crystal & symmetry & case & theory & remark & result \\
\hline
In interstitial in a-Al$_{3}$O$_{3}$N & - & mean over cells' lowest sites & HSE06 on r2SCAN geometries & not checked against measurements; a learned potential made the glass & transition level above valence band (+3/+1) 2.35 eV \\
m-ZrO$_{2}$($\bar{1}$11) fluorinated to 18.0 F per nm² & - & reaction Zr* + 4 F* + 3 Sn(acac)2(g) → Zr vacancy + ZrF(acac)3(g) + 3 SnF(acac)(g) at a top Zr atom (originally bonded to already come out onto the surface, 6.4 Å from its site, and has 6 F), in a rebuilt form of the surface, 1.33 nm² cell & rev-vdW-DF2//r2SCAN+rVV10 & r2SCAN+rVV10 missed its lab check on which materials etch; the surface has many rebuilt forms, and lower ones may exist; the surface is metastable, as it has a lower form & overall reaction energy per atom removed 1.32 eV \\
oxygen vacancy (V_O) in the vicinity of the Al$_{2}$O$_{3}$/Si(001) interface & - & 3.8 Å into the amorphous Al2O3 from interface 2, the lower (001) face of Si against Al2O3, at a site bonded to 3 Al, Fermi level at the VBM of Si, against O2 molecules & DFT-HSE06 & one site in one model; includes a wider rearrangement of the stack; not converged with the cell's size; an unsure charge correction; a lower structure may be missing; not checked against measurements & formation energy (charge +2) 5.11 eV \\
gaseous HfCpBr2 & - & name: dibromo(cyclopentadienyl)hafnium & ωB97M-V//ωB97X-D3(BJ) & a ground state's spin is unsure & Hf 5d share of the extra electron's orbital in the relaxed anion 58 %; Hf 6s share of the extra electron's orbital in the relaxed anion 19 %; C 2p share of the extra electron's orbital in the relaxed anion 17 %; share of the extra electron's orbital in the relaxed anion that lies outside the free atoms' occupied shells 5 %; root-mean-square radius of the extra electron's orbital in the relaxed anion 2.0 Å \\
bare RuAl(110) & - & I atom (bonded to Ti, and to 2 Ru of the surface; one of 3 alike) of intact adsorbed TiI4, coverage 1.00 per nm² & r2SCAN ΔSCF on r2SCAN+rVV10 geometries & not checked against measurements; partly dissociated, with a bond stretched by over 18%; at best metastable, as a reacted form is lower & core-level I 3d5/2 binding-energy shift (relative to I bonded to Ti in gaseous titanium tetraiodide, after adding the adsorbate-free surface's work function) -1.46 eV; initial-state part of the I 3d5/2 shift (relative to I bonded to Ti in gaseous titanium tetraiodide, after adding the adsorbate-free surface's work function) 0.84 eV; final-state (screening) part of the I 3d5/2 shift (relative to I bonded to Ti in gaseous titanium tetraiodide, after adding the adsorbate-free surface's work function) -2.30 eV \\
amorphous InGaZnO$_{4}$ (a-InGaZnO$_{4}$) & - & O atom (bonded to 1 In, 1 Ga and 1 Zn; to 1 In, 1 Ga and 2 Zn without the defect; 2.68 Å from the defect) at an O vacancy (charge +2; the missing O was bonded to 3 In and 1 Ga; nearest metals Ga at 2.1 Å, In at 2.3 Å, In at 2.4 Å, In at 2.5 Å and Zn at 3.1 Å) & HSE06 on r2SCAN geometries & such values missed their lab check; a learned potential made the glass; includes a lasting rearrangement of the glass & quadrupole coupling C_Q of ¹⁷O 5.77 MHz \\
decomposition of adsorbed MoO(HCl)(NH$_{2}$) to adsorbed MoO(NH$_{2}$) and HCl over the Mo/N-terminated (001) surface of β-Mo$_{2}$N & - & - & optB88-vdW//rev-vdW-DF2 & the same calculation in rev-vdW-DF2 missed its lab check; only an estimate, as no saddle converged; the top lies below the separated reactants or products & activation barrier from the adsorbed reactant -0.06 eV \\
bond-breaking step MoO$_{2}$Cl$_{2}$* → MoOCl$_{2}$* + O* on chlorine-precovered molybdenum (110), 8.0 Cl nm⁻² & - & 1.12 nm² cell & harmonic transition-state theory on rev-vdW-DF2 & this method missed its lab check on clean surfaces' barriers; the layer rearranges into a higher form than its reference, and a lower one may exist; the saddle has no imaginary mode on a rigid slab; may be too fast, as any rise to the separated fragments isn't counted & log10 of the forward rate constant in s⁻¹ (200 °C) 4.3; log10 of the forward rate constant in s⁻¹ (300 °C) 5.8; log10 of the forward rate constant in s⁻¹ (400 °C) 6.8 \\
gaseous ZnEt2(NH3) & - & name: amminediethylzinc & binary-encounter-Bethe (BEB) theory on Hartree-Fock orbitals with an ωB97M-V threshold & not checked against measurements & electron-impact ionization rate coefficient (Maxwellian electrons, kT = 2 eV) 6.6e-16 m³/s; electron-impact ionization rate coefficient (Maxwellian electrons, kT = 3 eV) 4.3e-15 m³/s; electron-impact ionization rate coefficient (Maxwellian electrons, kT = 5 eV) 2.5e-14 m³/s; electron-impact ionization rate coefficient (Maxwellian electrons, kT = 10 eV) 1.2e-13 m³/s \\
gas-phase reaction [La(OtBu)3]2 → 2 La(OtBu)3 & - & - & a collision-limit estimate on ωB97M-V//PBE0-D3(BJ) & not checked against measurements & log10 of an upper bound on the high-pressure rate constant in s⁻¹ (200 °C) -7.2; log10 of an upper bound on the high-pressure rate constant in s⁻¹ (300 °C) -2.4; log10 of an upper bound on the high-pressure rate constant in s⁻¹ (400 °C) 1.0 \\
isolated neutral Ne–Se diatomic system & - & lowest electronic state found, the interaction energy over the bare nuclei's repulsion & scalar-relativistic r2SCAN & not checked against measurements & screening function (1.6 Å apart) 0.00145; screening function (1.8 Å apart) 0.000978; screening function (2 Å apart) 0.000630; screening function (2.2 Å apart) 0.000337; screening function (2.4 Å apart) 0.000172; screening function (2.6 Å apart) 8.18e-05 \\
one Pd atom on free-standing monolayer 1H-MoS2 with two S vacancies, one in each face and as close as they can be, at 2% biaxial tension & - & - & r2SCAN+rVV10 & this method missed its lab check & binding energy (at its deepest site, against the free atom, positive if bound) 4.47 eV; energy relative to the free atom (at the transition state for passing through) -1.98 eV; energy relative to bulk Pd (at its deepest site) -0.04 eV; energy relative to bulk Pd (at the transition state for passing through) 2.46 eV; energy relative to an adatom on the pristine sheet (at its deepest site) -1.70 eV; energy relative to an adatom on the pristine sheet (at the transition state for passing through) 0.79 eV \\
tungstenite (WS$_{2}$) & P6$_{3}$/mmc & ruthenium-on-tungsten substitution (RuW), with the pure elements as reservoirs & DFT-HSE06 & a hybrid suits this metal reservoir poorly; not checked against measurements & formation energy with Fermi level in mid gap 2.73 eV; most stable charge with Fermi level in mid gap 0.00 e; formation energy with Fermi level at valence band top (charge +1) 2.42 eV; formation energy with Fermi level at valence band top (charge 0) 2.73 eV \\
the third transition state in the aqueous cleavage of the Ga-O bond of Ga(OH)2(H2O)-OIn(OH)2(H2O) (a cluster model of an oxide of In, Ga, Zn or Sn, such as IGZO or ITO) by oxalic acid & - & 3 further explicit waters, etchant at 1 mol/L, a path on which the metal first binds the new group; at this point: Ga-O breaks & B3LYP-D4/C-PCM & - & Ga-O distance (bond to the leaving group) 3.023 Å; magnitude of the imaginary frequency 41 cm-1 \\
C & Fd-3m & Sn on C's site, neutral, 1e20 defects/cm³ & r2SCAN + T-matrix and Boltzmann transport & this method missed its lab check & mean phonon-defect scattering rate from the mass change alone (4 THz) 6.2 ns⁻¹; mean phonon-defect scattering rate from the mass change alone (6 THz) 110 ns⁻¹; mean phonon-defect scattering rate from the mass change alone (8 THz) 920 ns⁻¹; mean phonon-defect scattering rate from the mass change alone (12 THz) 110 ns⁻¹; mean phonon-defect scattering rate from the mass change alone (16 THz) 60 ns⁻¹; mean phonon-defect scattering rate from the mass change alone (24 THz) 76 ns⁻¹ \\
bare AlN(10$\bar{1}$0) surface & - & surface Al atom (bonded to 3 N, and to C of the adsorbate; 0.1 Å above the adsorbate-free surface's top heavy atom; one of 2 alike) beside reacted InMe3 (split into CH3In (on N) and 2 × CH3 (on Al)), coverage 1.08 per nm² & r2SCAN ΔSCF on r2SCAN+rVV10 geometries & its lab check passed, but had no case like this; its calibration, in a metal, may not carry over; other products may be lower & core-level Al 2p3/2 binding energy (from the vacuum level of the adsorbate-free surface, calibrated to one measured line) 77.55 eV \\